First-principles data

NaEuSiO4 (Pnma) by DFT-r2SCAN → magnetisation 0.74 T